First-principles data

When cubic Cs2Ni2(SeO4)3 [P213] is calculated with r2SCAN+U, the theoretical Eg (direct) is 3.91 eV.
We ran r2SCAN+DMFT at 600 K with no U on the anions on rhombohedral V3N2 [R-3c] and found that its ratio of DMFT to DFT optical spectral weight up to 0.5 eV is 89 %, its T_vis of a 10 nm metal film from DMFT is 21 %, its flat-surface solar absorptivity calculated by DMFT is 39 %, its DMFT absorption coefficient at 5000 nm is 28.5 per μm, its reflectance at a wavelength of 5000 nm from dynamical mean-field theory is 86 % and its PM-phase bandgap Eg in the DMFT calculation of optical spectra is 0.0 eV.
We ran r2SCAN+rVV10 on the (010) surface of Tl2PdSe2 [Cmc21] and found that its surface energy γ is 0.40 J/m².
When monoclinic Bi2MnO4 [P21/c] is calculated with r2SCAN+U, the formation energy is -1.54 eV per atom.
We ran DFT-PBEsol on PbCeTeO6 [P212121] and found that its incompressibility is 116 GPa.
We ran DFT-r2SCAN on a (0001)-oriented rhombohedral GdLuO3 surface [R3c] (remark: may be polar) and found that its surface energy γ is 1.65 J/m².
We ran DFT-r2SCAN on trigonal La3Al2I4 [P3m1] and found that its formation energy is -1.32 eV per atom.
When orthorhombic Pd2B [Pnnm] (spin-orbit: if heavy) is calculated with r2SCAN with the coupling to phonons, the Sommerfeld coefficient γ (r2SCAN, SOC-corrected where applicable) is 2.51 mJ/(mol K²).